First-principles data

| crystal | space group | functional | net magnetic moment μ [μ_B/atom] |
|---|---|---|---|
| triclinic Tl<sub>2</sub>Cu<sub>3</sub>(SeO<sub>3</sub>)<sub>6</sub> | P-1 | r2SCAN | 0.00 |
| LiBaNpSe3 | Cmcm | r2SCAN+rVV10 | 0.67 |
| UTe2Br2 | P-1 | r2SCAN+rVV10 | 0.00 |
| LiMo2O4 | C2/c | r2SCAN+U | 0.00 |
| US₄I | P-1, #2 | r2SCAN+rVV10 | 0.17 |
| monoclinic Fe<sub>2</sub>Co<sub>3</sub> | C2/m | r2SCAN | 2.26 |
| MnC₁₀O₂N₈H₈ | P1̄, triclinic | r2SCAN+rVV10 | 0.00 |
| SrAg2BiF8 | P-1 | r2SCAN | 0.08 |
| Zr2Co2Ir | Immm | r2SCAN | 0.00 |
| triclinic Rb<sub>2</sub>WClF<sub>6</sub> | P1 | r2SCAN+U | 0.10 |
| cubic AgNi<sub>4</sub>Se<sub>8</sub> | F-43m | r2SCAN | 0.00 |
| Ba2Y3Sn4 | P21/c | r2SCAN | 0.10 |
| ScZr2Al2 | P4/mbm | r2SCAN | 0.12 |
| rhombohedral ScCr<sub>2</sub>GeS<sub>6</sub> | R3 | r2SCAN | 0.52 |
| orthorhombic CeYS<sub>3</sub> | Pnma | r2SCAN | 0.20 |
| trigonal MnCl<sub>2</sub> (manganese(II) chloride) | P-3m1 | r2SCAN+U+rVV10 | 0.00 |
| triclinic TlPuSn<sub>2</sub>Cl<sub>8</sub> | P-1 | r2SCAN+U | 0.42 |
| cubic YbLuRh<sub>4</sub> | F-43m | r2SCAN | 0.00 |
| tetragonal Zr<sub>2</sub>Ti<sub>2</sub>BiSb | I4mm | r2SCAN | 0.00 |
| orthorhombic Hf<sub>3</sub>CrB<sub>7</sub> | Cmcm | r2SCAN | 0.00 |
| trigonal TlNpNbO<sub>6</sub> | P-31c | r2SCAN+U | 0.11 |
| monoclinic V<sub>3</sub>MnGa | C2/m | r2SCAN | 0.00 |
| FeCoAl12 | Amm2 | r2SCAN | 0.00 |
| orthorhombic MgPt<sub>2</sub>RhO<sub>6</sub> | Cmmm | r2SCAN | 0.04 |